According to r2SCAN, a Zn atom (bonded to 4 O; 3.73 Å from the defect) at an O vacancy (charge 0; the missing O was bonded to 2 In and 1 Ga; nearest metals In at 2.4 Å, In at 2.5 Å, Ga at 3.1 Å, Ga at 3.4 Å and In at 3.5 Å) in amorphous InGaZnO4 of low density (5.24 g/cm³) (remark: such values missed their lab check; a learned potential made the glass) has an electric quadrupole interaction constant C_Q(⁶⁷Zn) of 29.6 MHz and a quadrupolar asymmetry parameter η_Q of 0.35.
According to r2SCAN, a Zn atom (bonded to 4 O; 3.79 Å from the defect) at an O vacancy holding one H (charge -1; as H on metal; the missing O was bonded to 1 In and 3 Zn; nearest metals Zn at 2.0 Å, Zn at 2.1 Å, Zn at 2.4 Å, In at 2.5 Å and Zn at 3.1 Å) in amorphous ternary oxide containing indium and zinc in a mole ratio of 1 to 3 (remark: such values missed their lab check; a learned potential made the glass; it may ionize in a larger cell; metals trap two of the electrons, and in HSE06 such forms are almost never as stable as charge +1; includes a lasting rearrangement of the glass) has an electric quadrupole interaction constant C_Q(⁶⁷Zn) of 14.1 MHz and a quadrupolar asymmetry parameter η_Q of 0.75.
At the r2SCAN level, a Zn atom (bonded to 4 O; 3.04 Å from the defect) at interstitial H (charge -1; as a hydroxyl; nearest metals Zn at 2.4 Å, Zn at 2.4 Å, Zn at 2.5 Å, In at 2.8 Å and In at 2.9 Å) in amorphous phase of In-Ga-Zn-O with 3:1:2 cation stoichiometry (remark: such values missed their lab check; a learned potential made the glass; metals trap two of the electrons, and in HSE06 such forms are almost never as stable as charge +1; the sign means little, as η is near 1) shows an electric quadrupole interaction constant C_Q(⁶⁷Zn) of -15.2 MHz and a quadrupolar asymmetry parameter η_Q of 0.93.
At the LAK on r2SCAN geometries level, a Zn atom (bonded to 4 O; 3.21 Å from the defect) at an O vacancy holding two H (charge +2; as one H on metal and a hydroxyl; the missing O was bonded to 3 In and 1 Zn; nearest metals Zn at 1.9 Å, In at 2.0 Å, In at 2.3 Å, In at 2.9 Å and Zn at 3.7 Å) in amorphous phase of In-Ga-Zn-O with 1:1:2 cation stoichiometry (remark: such values missed their lab check; a learned potential made the glass; the sign means little, as η is near 1) shows an electric quadrupole interaction constant C_Q(⁶⁷Zn) of 11.4 MHz.
According to r2SCAN, a Zn atom (bonded to 5 O; to 4 O without the defect; 3.27 Å from the defect) at interstitial H (charge -1; as H on metal; nearest metals Zn at 1.6 Å, In at 1.9 Å, In at 3.0 Å, Zn at 3.3 Å and Zn at 3.3 Å) in amorphous phase of In-Ga-Zn-O with 2:2:1 cation stoichiometry (remark: such values missed their lab check; a learned potential made the glass; usually not the lowest form at this charge; includes a lasting rearrangement of the glass) has an electric quadrupole interaction constant C_Q(⁶⁷Zn) of -27.0 MHz and a quadrupolar asymmetry parameter η_Q of 0.19.
At the r2SCAN level, a Zn atom (bonded to 4 O; 3.13 Å from the defect) at an O vacancy (charge +2; the missing O was bonded to 4 In; nearest metals In at 2.1 Å, In at 2.2 Å, In at 2.4 Å, In at 2.8 Å and Zn at 3.0 Å) in amorphous ternary oxide containing indium and zinc in a mole ratio of 1 to 2 (remark: such values missed their lab check; a learned potential made the glass; includes a lasting rearrangement of the glass; the sign means little, as η is near 1) shows an electric quadrupole interaction constant C_Q(⁶⁷Zn) of -12.2 MHz and a quadrupolar asymmetry parameter η_Q of 0.98.
At the r2SCAN level, a Zn atom (bonded to 4 O at 1.90 to 2.06 Å) (the lower in coupling of 2 such) in amorphous phase of In-Ga-Zn-O with 1:1:4 cation stoichiometry (pristine, quenched model 2) (remark: such values missed their lab check; a learned potential made the glass) shows an electric quadrupole interaction constant C_Q(⁶⁷Zn) of -25.1 MHz and a quadrupolar asymmetry parameter η_Q of 0.38.
At the LAK on r2SCAN geometries level, a Zn atom (bonded to 5 O; 3.04 Å from the defect) at an O vacancy (charge +2; the missing O was bonded to 2 In and 2 Zn; nearest metals In at 2.2 Å, In at 2.3 Å, Zn at 2.4 Å, Zn at 2.8 Å and Zn at 3.0 Å) in amorphous phase of In-Ga-Zn-O with 3:1:1 cation stoichiometry (remark: such values missed their lab check; a learned potential made the glass) shows an electric quadrupole interaction constant C_Q(⁶⁷Zn) of -23.9 MHz.
At the HSE06 on r2SCAN geometries level, a Zn atom (bonded to 4 O; 2.32 Å from the defect) at an O vacancy holding one H (charge -1; as H on metal; the missing O was bonded to 2 In and 2 Zn; nearest metals Zn at 1.9 Å, In at 1.9 Å, Zn at 2.3 Å, In at 2.6 Å and Zn at 3.7 Å) in amorphous phase of In-Ga-Zn-O with 2:1:3 cation stoichiometry (remark: such values missed their lab check; a learned potential made the glass; it may ionize in a larger cell; metals trap two of the electrons, and in HSE06 such forms are almost never as stable as charge +1) shows an electric quadrupole interaction constant C_Q(⁶⁷Zn) of -14.4 MHz.
At the r2SCAN level, a Zn atom (bonded to 3 O; to 4 O without the defect; 1.71 Å from the defect) at an O vacancy (charge 0; the missing O was bonded to 1 Ga and 2 Zn; nearest metals Ga at 1.6 Å, Zn at 1.6 Å, Zn at 1.7 Å, Zn at 3.2 Å and Ga at 3.3 Å) in amorphous ternary oxide containing gallium and zinc in a mole ratio of 1 to 5 (remark: such values missed their lab check; a learned potential made the glass) shows an electric quadrupole interaction constant C_Q(⁶⁷Zn) of 15.9 MHz and a quadrupolar asymmetry parameter η_Q of 0.73.
At the r2SCAN level, a Zn atom (bonded to 4 O at 1.90 to 2.10 Å) in amorphous ternary oxide containing gallium and zinc in a mole ratio of 5 to 1 (pristine, quenched model 1) (remark: such values missed their lab check; a learned potential made the glass) shows an electric quadrupole interaction constant C_Q(⁶⁷Zn) of 27.2 MHz and a quadrupolar asymmetry parameter η_Q of 0.41.
At the LAK on r2SCAN geometries level, a Zn atom (bonded to 4 O; 3.94 Å from the defect) at interstitial H (charge +1; as a hydroxyl; nearest metals Zn at 2.5 Å, Zn at 2.6 Å, Zn at 2.6 Å, Zn at 2.7 Å and Zn at 2.7 Å) in amorphous ternary oxide containing indium and zinc in a mole ratio of 1 to 1 (remark: such values missed their lab check; a learned potential made the glass; the structure isn't a minimum in HSE06; includes a lasting rearrangement of the glass) shows an electric quadrupole interaction constant C_Q(⁶⁷Zn) of 14.3 MHz.
At the r2SCAN level, a Zn atom (bonded to 4 O; 3.71 Å from the defect) at an O vacancy (charge +2; the missing O was bonded to 2 Ga and 2 Zn; nearest metals Zn at 2.4 Å, Ga at 2.4 Å, Zn at 2.5 Å, Ga at 3.0 Å and Zn at 3.1 Å) in amorphous In-Ga-Zn oxide (In:Ga:Zn = 1:3:6) (remark: such values missed their lab check; a learned potential made the glass) shows an electric quadrupole interaction constant C_Q(⁶⁷Zn) of -12.3 MHz and a quadrupolar asymmetry parameter η_Q of 0.59.
At the r2SCAN level, a Zn atom (bonded to 4 O; 3.96 Å from the defect) at an O vacancy holding two H (charge +2; as one H on metal and a hydroxyl; the missing O was bonded to 3 In; nearest metals In at 2.1 Å, In at 2.2 Å, In at 2.9 Å, Zn at 3.5 Å and In at 3.6 Å) in amorphous ternary oxide containing indium and zinc in a mole ratio of 1 to 5 (remark: such values missed their lab check; a learned potential made the glass) shows an electric quadrupole interaction constant C_Q(⁶⁷Zn) of -4.9 MHz and a quadrupolar asymmetry parameter η_Q of 0.30.
According to HSE06 on r2SCAN geometries, a Zn atom (bonded to 4 O; 3.29 Å from the defect) at interstitial H (charge +1; as a hydroxyl; nearest metals Zn at 2.5 Å, Zn at 2.6 Å, In at 2.7 Å, In at 3.0 Å and Zn at 3.3 Å) in amorphous In-Ga-Zn oxide (In:Ga:Zn = 5:1:6) (remark: such values missed their lab check; a learned potential made the glass; the sign means little, as η is near 1) has an electric quadrupole interaction constant C_Q(⁶⁷Zn) of -27.6 MHz.
According to HSE06 on r2SCAN geometries, a Zn atom (bonded to 4 O; 3.73 Å from the defect) at interstitial H (charge -1; as a hydroxyl; nearest metals Zn at 2.5 Å, In at 2.7 Å, Ga at 2.7 Å, Ga at 2.9 Å and Ga at 3.0 Å) in amorphous phase of In-Ga-Zn-O with 2:1:2 cation stoichiometry (remark: such values missed their lab check; a learned potential made the glass; it may ionize in a larger cell; metals trap two of the electrons, and in HSE06 such forms are almost never as stable as charge +1; includes a lasting rearrangement of the glass; the sign means little, as η is near 1) has an electric quadrupole interaction constant C_Q(⁶⁷Zn) of -19.2 MHz.